At the rev-vdW-DF2 level, SiH2OC(CH3)(CHC(CH3)(O)) adsorbed on Si-terminated MnP-type RhSi(011) (axes b < a < c) (remark: this method missed its lab check) shows a formation energy (gas-phase reference states: CH₄, H₂O, SiH₄, H₂) of 1.95 eV.
According to HSE06, interstitial aluminum (Alᵢ) in 2H-WSe₂ (P6₃/mmc, no. 194) (remark: a lower state may be missing; this method missed its lab check) has an E(+1/+2) - E_VBM of 0.32 eV and an E_CBM - E(+1/+2) of 1.19 eV.
According to optB88-vdW//rev-vdW-DF2, scission of surface-bound (CH₃)₂NNH₂ into surface-bound N(CH₃)₂ and NH₂ on the N/Ti termination of TiN(100) (remark: the same calculation in rev-vdW-DF2 missed its lab check) has a forward activation barrier from the adsorbed reactant of 0.35 eV and an Ea,app (from the gas-phase reactant) of -0.91 eV.
According to LAK on r2SCAN geometries, a Ga atom (bonded to 5 O; 3.48 Å from the defect) at an O vacancy holding one H (charge +1; as H on metal; the missing O was bonded to 3 Ga; nearest metals Ga at 1.7 Å, Ga at 2.0 Å, Ga at 2.7 Å, Zn at 3.2 Å and Zn at 3.2 Å) in amorphous Ga-Zn oxide (Ga:Zn = 1:1) (remark: such values missed their lab check; a learned potential made the glass) has a ⁷¹Ga quadrupolar coupling constant C_Q of 22.3 MHz.
According to transition-state theory on optB88-vdW//r2SCAN+rVV10 (no better than guessing on published processes), the initial uptake of MoCl5 after the inhibitor 1,3-dimethylimidazol-2-ylidene (100 Pa; a full layer wherever it stays) on adsorbate-free W(110) against non-crystalline Si₃N₄ with 4.3 NH₂ and 4.3 NH per square nanometre (precursor at 10 Pa) (remark: r2SCAN+rVV10 missed its lab check on sticking probabilities; first steps on ideal surfaces, not a film's selectivity; one patch of a glass that a learned potential made; the slab has a lower form; this approach missed its lab check on selectivity; uptake on Si3N4 may be too high; uptake on W(110) may be too high) has a decadic logarithm of the uptake rate ratio r(W(110))/r(Si₃N₄) at 250 °C of 0.0, a decadic logarithm of the uptake rate ratio r(W(110))/r(Si₃N₄) at 400 °C of 0.0 and a decadic logarithm of the uptake rate ratio r(W(110))/r(Si₃N₄) at 550 °C of 0.0.
According to rev-vdW-DF2, BF3 adsorbed on bare C54-TiSi2(001) (coverage 0.64 per nm², intact) (remark: not checked against measurements; the thin slab distorts; the surface is metastable, as it has a lower form) has an adsorption energy (negative if bound) of -1.04 eV.
At the scalar-relativistic ωB97M-V level, a pair of neutral Cu and Sb atoms in vacuum (lowest electronic state found, classical scattering by the repulsive part of the potential, by centre-of-mass energy) (remark: not checked against measurements) shows a momentum-transfer cross section at 100 eV of 4.37 Å², a momentum-transfer cross section at 300 eV of 2.82 Å², a momentum-transfer cross section at 1000 eV of 1.54 Å² and a momentum-transfer cross section at 3000 eV of 0.817 Å².
At the LDA level, zinc blende GaN with Ca on 16.7% of the cation sites and Zr on 16.7% of the cation sites (stress-free, one quasi-random Ga32Ca8Zr8N48 cell) (remark: not checked against measurements; sensitive to the k-mesh or electronic state) shows a ΔE relative to wurtzite of 45.3 meV per formula unit.
According to r2SCAN + spin-orbit coupling + Boltzmann transport with a constant relaxation time, I (Immm, no. 71) (r2SCAN structure, axes a < b < c) (remark: the same calculation in r2SCAN missed its lab check on Hall coefficients for a constant mean free path; without dispersion, so weakly bound layers or chains may lie too far apart; the lattice has imaginary phonons at 295 K in one or more functionals; a component's sign depends on the scattering that is assumed; so anisotropic that a polycrystal's value can lie far from the mean; numerically unsure, as it hardly conducts in one direction) has an ordinary low-field Hall coefficient RH for B ∥ a at 295 K (negative for electrons) of 3.61 ×10⁻¹⁰ m³/C, an ordinary Hall coefficient for B ∥ b and ωcτ ≪ 1 at 295 K (RH < 0 for electrons) of -1.33 ×10⁻¹⁰ m³/C, a low-field ordinary Hall coeff. (295 K, B ∥ c, n-type negative) of 0.739 ×10⁻¹⁰ m³/C and a directional mean of the ordinary Hall coefficient for ωcτ ≪ 1 at 295 K (RH < 0 for electrons) of 1.01 ×10⁻¹⁰ m³/C.
According to HSE06, a phosphorus substitutional on oxygen (PO) in α-Al₂O₃ (R3̄c, no. 167) (in its lowest form at each charge) (remark: the supercell may bias an open shell's anisotropy; not checked against measurements) has a rate of change of formation energy with (001) in-plane biaxial tensile strain at charge 0 of -445 meV/%, a dE_f/dε for uniaxial stress ∥ [100] (ε > 0 in tension, q = 0, min. over orientations) of -174 meV/% and a highest slope of formation energy vs. tensile strain among defect orientations, uniaxial stress along [100], charge 0 of -147 meV/%.
At the HSE06 on r2SCAN geometries level, a Zn atom (neighbours O at 1.87, 1.94 and 2.02 Å; nearest metal Zn at 2.65 Å; 2.05 Å from the defect) at an O vacancy (charge +1; the missing O was bonded to 1 Ga and 3 Zn; nearest metals Zn at 1.4 Å, Zn at 2.1 Å, Zn at 2.2 Å, Ga at 2.3 Å and Zn at 3.4 Å) in amorphous gallium-zinc oxide (1:5 Ga:Zn) (remark: a learned potential made the glass; this form is never the stable one in HSE06) shows a l = 0 component of the spin population in the atom's PAW augmentation sphere of 0.044 electrons, a np↑ − np↓ within the atomic PAW sphere of 0.056 electrons and an on-site d spin population (PAW sphere) of 0.010 electrons.
According to RPBE//rev-vdW-DF2, the reaction Co(acac)2(g) + 2 SiH4(g) → CoSi2(s) + CH3CHCHC(CH3)O(g) + CH3CCH(g) + HCHO(g) + CO(g) + 3 H2(g) + H2O(g) (acac: acetylacetonate) (remark: this method missed its lab check, putting depositions too far uphill) has an E_elec(products) − E_elec(reactants) of 1.71 eV, a reaction free energy ΔG(T = 200 °C, pi = 1 bar for each gas) of -2.09 eV, a reaction free energy ΔG(T = 300 °C, pi = 1 bar for each gas) of -2.82 eV and a reaction free energy ΔG(T = 400 °C, pi = 1 bar for each gas) of -3.56 eV.
At the transition-state theory with Eckart tunneling on r2SCAN-D4//ωB97X-D3(BJ) level, the gas-phase ligand exchange TiI4 + SiH2Cl2 → TiClI3 + SiH2ClI (remark: not checked against measurements) shows a base-10 logarithm of the limiting high-pressure rate constant k∞ in cm³ molecule⁻¹ s⁻¹ at 100 °C of -29.6, a base-10 logarithm of the limiting high-pressure rate constant k∞ in cm³ molecule⁻¹ s⁻¹ at 200 °C of -26.4, a base-10 logarithm of the limiting high-pressure rate constant k∞ in cm³ molecule⁻¹ s⁻¹ at 300 °C of -24.3 and a base-10 logarithm of the limiting high-pressure rate constant k∞ in cm³ molecule⁻¹ s⁻¹ at 400 °C of -22.8.
According to r2SCAN, an O atom (bonded to 1 In and 3 Zn; 3.77 Å from the defect) at an O vacancy (charge 0; the missing O was bonded to 1 In and 3 Zn; nearest metals Zn at 1.6 Å, Zn at 1.8 Å, In at 1.9 Å, Zn at 2.5 Å and Ga at 3.3 Å) in InGaZnO₄ with an amorphous structure (remark: such values missed their lab check; a learned potential made the glass) has a ¹⁷O quadrupolar coupling constant C_Q of -2.37 MHz and a quadrupole asymmetry parameter η of 0.75.
According to ωB97M-V//ωB97X-D3(BJ), gaseous SiMe(OMe)2 (name: dimethoxo(methyl)silicon) (remark: not checked against measurements) has a vertical ionization potential of 7.27 eV, an adiabatic ionization energy of 5.80 eV, an EA_vert of 0.50 eV, an adiabatic electron affinity Eea of 1.24 eV and an anion VDE of 1.94 eV.
According to HSE06, diffusion of the O self-interstitial in bulk monoclinic ZrO2 (charge -2) (remark: not checked against measurements; no finite-size charge correction) has a migration barrier Em of 0.22 eV.